formula	space group	theory	lowest optical phonon frequency at Γ [cm-1]	max. Gamma-point phonon frequency (incl. LO/TO splitting) [cm-1]	average frequency ω_avg of the polar lattice vibrations [cm-1]
CsCl-type thallium iodide	Pm3̄m	r²SCAN+rVV10	35	88	35